| compound | space group | method | ΔH_f [eV/atom] |
|---|---|---|---|
| Sr5Ag2Ga2 | Cmce, No. 64 | r²SCAN | -0.29 |